Calculated properties

Crystal, System, Theory, Remark, Molecular dipole moment [D]
gaseous Ir(Me-amd)(SiH2Cl)Cl(CO)2, "Me-amd: N,N'-dimethylacetamidinate", ωB97X-D3(BJ), -, 3.81
gaseous Al(SiHClCH3)(CH3)2, -, ωB97X-D3(BJ), -, 1.73
gaseous Hf(SiCl(OSiH3)2)Cl3, -, ωB97X-D3(BJ), -, 3.37
gaseous Al(GeH2F)F2, -, ωB97X-D3(BJ), a species has a lower isomer, 1.98